Formula & Space group & Functional & Shear modulus of elasticity [GPa] & Modulus of elasticity [GPa] \\
\hline
VNi2Ir & I-4m2 & DFT-r2SCAN & 120 & 313 \\
CuPSe & Pnma & DFT-PBEsol & 27 & 74 \\
CuMg4O5 & I4/mmm & DFT-r2SCAN & 115 & 283 \\
Hf$_5$Te & C2/m & DFT-r2SCAN & 53 & 137 \\